rock-salt CHf, spin-orbit: if heavy | the Boltzmann equation for a metal (r²SCAN, scaled by Ziman's formula, with PBEsol's spin-orbit correction) | phonon contribution to the resistivity at 77 K from Ziman's formula with the r2SCAN functional and any spin-orbit coupling (SOC) correction: 1.09 μΩ cm
MnFe2Ge3 (Cmmm), (001) surface | r2SCAN meta-GGA | surface formation energy: 1.30 J/m²